We ran PBEsol on the InTiF$_4$ (110) surface (space group #215) (film thickness 7.3 Å) (remark: doubtful: it includes the strain energy of another functional's geometry) and found that its γ$_{surf}$ is 0.06 J/m².
When the Ni$_3$Al$_4$ (001) surface (space group #12) (film thickness 13.6 Å) is calculated with PET-OMAD-S (machine-learned potential), the γ$_{surf}$ is 1.61 J/m².
When the (0001) surface of hexagonal WSi2 (space group P6222) (8.8 Å film) is calculated with PBEsol, the γ$_{surf}$ is 2.21 J/m².
We ran PBEsol on the (110) surface of Ra (space group Im-3m) (7.2 Å film) and found that its γ$_{surf}$ is 0.31 J/m².
In experiments on Ni (Fm-3m), the mean surface energy is 2.28 J/m² (solid-vapor surface). We ran ADP (force field) on the fcc nickel (001) surface (film thickness 10.5 Å) and found that its γ$_{surf}$ is 2.17 J/m².
In experiments on Al2O3 (R-3c), the mean surface energy is 1 J/m² (from equilibrium with liquid nickel, sessile drop). When the α-aluminum oxide (0001) surface (film thickness 8.8 Å) is calculated with rigid-ion Morse (force field), the γ$_{surf}$ is 2.74 J/m².
We ran PET-OMAD-S+D3(BJ) (machine-learned potential) on the (11-20) surface of ZnHgTe2 (space group R3m) (11.3 Å film) and found that its γ$_{surf}$ is 0.45 J/m².
When the ordered AlP$_{0.2}$As$_{0.8}$ (100) surface (space group #82) (film thickness 17.8 Å) is calculated with PBEsol, the γ$_{surf}$ is 1.39 J/m².
We ran PET-OMat-S+D3(BJ) (machine-learned potential) on the In$_3$AlGa$_2$N$_6$ (10$\bar{1}$0) surface (space group #157) (film thickness 5.1 Å) and found that its γ$_{surf}$ is 1.63 J/m².
When the (101) surface of Zr2Fe (space group I4/mcm) (4.2 Å film) is calculated with LDA (remark: doubtful: it includes the strain energy of another functional's geometry), the γ$_{surf}$ is 1.94 J/m².
When the TiW (100) surface (space group #65) (film thickness 7.8 Å) is calculated with PBE (remark: doubtful: it includes the strain energy of another functional's geometry), the γ$_{surf}$ is 2.62 J/m².
We ran PBE on a (0 0 1) slab of AlBiCo2 (space group #4) (slab thickness = 10.0 Å) and found that its γ$_{surf}$ is 0.75 J/m².
Measurements on the (110) surface of GaP (F-43m) find a surface energy of 0.94 J/m² ((110) face, fracture energy, fracture experiments). When the 3C-gallium(III) phosphide (110) surface (film thickness 17.3 Å) is calculated with PBE, the γ$_{surf}$ is 0.74 J/m².
We ran r2SCAN on the PbCdSnTe$_3$ (11$\bar{2}$0) surface (space group #156) (film thickness 6.6 Å) (remark: doubtful: the cell's symmetry or starting geometry may have kept it from a lower structure) and found that its γ$_{surf}$ is 0.35 J/m².
We ran PBEsol on the (110) surface of TiSi (space group Fm-3m) (5.3 Å film) and found that its γ$_{surf}$ is 2.20 J/m².
We ran PET-OMat-S (machine-learned potential) on the Ni$_2$Au$_3$Al$_3$ (110) surface (space group #99) (film thickness 11.5 Å) and found that its γ$_{surf}$ is 0.79 J/m².